Calculated properties

## Ga1 N1 Ti2 [P63/mmc, #194]
r2SCAN results
volume per atom: 12.9 Å^3/atom

## Al1 Cd1 Cl4 [P-1, #2]
HSE06+D3 results
theoretical smallest direct band-gap energy Eg,dir: 4.11 eV
volumetric mass density: 2.91 g/cc
energy above the lowest-energy combination of other phases: 27 meV/atom

## B1 N1 Nb2 [R-3m, #166]
r2SCAN results
volume per atom: 11.3 Å^3/atom

## B2 Ba2 Cd1 O6 [C2/m, #12]
r2SCAN results
mh* along the heaviest direction: 8.87 m_0
energy separation to the next band at the valence band maximum: 0.23 eV
smallest splitting between the lowest and next conduction bands near the conduction band minimum: 1.01 eV
minimum energy spacing between the highest and second-highest valence bands near the band edge: 0.09 eV

## LaBr4O2(ClO2) [P1]
r2SCAN results
high-frequency relative permittivity: 4.77

## Nb5 Pt3 [C2, #5]
r2SCAN results
enthalpy of formation: -0.53 eV/atom

## Pt3CuGa8 [Pm-3m]
r2SCAN results
hyperbolic window width ΔE: 0.00 eV
chroma in the L*a*b* color space: 22
CIE 1976 lightness (L*): 84
a*: 6
b* value: 21
minimum plasma frequency over polarization directions: 7.38 eV

## ferroelectric sodium nitrite
r2SCAN results
enthalpy of formation: -0.93 eV/atom
measured: formation enthalpy = -358.65 kJ/mol (298 K)